DFT results

When ordered BaSe0.75Te0.25 (I4/mmm) (-0.5% strain applied along the [110] axis) is calculated with PBEsol (remark: without LO-TO splitting), the highest phonon wavenumber at q = 0 (without LO–TO splitting) is 134 cm⁻¹.
When ScZr5 (P-62m) is calculated with HSE06, the density of states within about 0.2 eV of the Fermi energy is 0.486 states/eV per atom, the G_VRH is 55.62 GPa, the Hill-averaged Young's modulus is 138.8 GPa, the stiffness matrix element C11 is 168.1 GPa, the stiffness matrix element C12 is 50.93 GPa and the stiffness matrix element C13 is 54.14 GPa.
We ran vdW-DF3-opt2 on Si3Ge2Sn (I-4m2) (-1.2% strain applied along the [001] axis) and found that its elastic strain energy is 0.957 meV/atom and its stress along the uniaxial loading direction (positive for tension) is -1.060 GPa.
We ran HSE12s on ordered Ba0.5Ca0.5 (Pmmn) and found that its theoretical band-gap energy is 0.0 eV.